{"formula": "ordered Ta₀.₂₅Nb₀.₇₅Fe₂", "sg": "R3m", "case": "non-spin-polarized", "xc": "PBEsol", "cell volume per atom [Å³/atom]": 12.3}
{"formula": "As1 Au1 Bi1", "sg": "P2₁3", "xc": "PET-OMAD-S (machine-learned potential)", "cell volume per atom [Å³/atom]": 23.5}
{"formula": "S4 Ta1 V1", "sg": "P2/c", "xc": "r2SCAN", "cell volume per atom [Å³/atom]": 18.3}
{"formula": "TaNi4Al5", "sg": "P4/mmm", "case": "+0.5% biaxial strain in the (001) plane", "xc": "PBEsol", "cell volume per atom [Å³/atom]": 12.7}
{"formula": "RbKBrI", "sg": "P4/mmm", "case": "-0.8% biaxial strain in the (110) plane", "xc": "PET-OMat-S+D3(BJ) (machine-learned potential)", "cell volume per atom [Å³/atom]": 41.8}
{"formula": "Ge1 S7 Sb4", "sg": "P-3m1", "case": "(0001) in-plane biaxial strain of +0.75%", "xc": "rev-vdW-DF2", "cell volume per atom [Å³/atom]": 23.7}
{"formula": "Cd4 Se5 Sn1", "sg": "I4/mmm", "xc": "MACE-MPA-0 (machine-learned potential)", "cell volume per atom [Å³/atom]": 24.4}
{"formula": "Cr3 Ge1 P1", "sg": "Cmcm", "xc": "SevenNet-0 (machine-learned potential)", "cell volume per atom [Å³/atom]": 13.6}
{"formula": "Lu1 Mg1 Sn2", "sg": "P4/nmm", "xc": "HSE06", "cell volume per atom [Å³/atom]": 24.3}
{"formula": "La1 Ru2 Si1", "sg": "Cmcm", "xc": "PET-MAD-S 1.6 (machine-learned potential)", "cell volume per atom [Å³/atom]": 19.0}
{"formula": "Mn1 Pb4 Se2 Te3", "sg": "I4mm", "case": "(001) in-plane biaxial strain of +1.2%", "xc": "PBEsol", "remark": "not the ground state", "cell volume per atom [Å³/atom]": 30.2}
{"formula": "Cl2 Li5 P1 S4", "sg": "Amm2", "case": "[010] axis strained uniaxially by -4.5%", "xc": "PET-OMAD-S (machine-learned potential)", "cell volume per atom [Å³/atom]": 17.7}
{"formula": "GeSn3TeSe3", "sg": "Amm2", "xc": "PBEsol", "cell volume per atom [Å³/atom]": 26.4}
{"formula": "Ca1 Ga2 Li2 Y1", "sg": "P-3m1", "xc": "PET-OMat-S (machine-learned potential)", "cell volume per atom [Å³/atom]": 22.7}
{"formula": "Cl2 F1 La1", "sg": "P6₃/mmc", "case": "(0001) in-plane biaxial strain of +1.6%", "xc": "rev-vdW-DF2", "cell volume per atom [Å³/atom]": 24.5}
{"formula": "C6F4Cl2", "sg": "P21/c", "xc": "r2SCAN+D3(BJ)", "cell volume per atom [Å³/atom]": 15.1}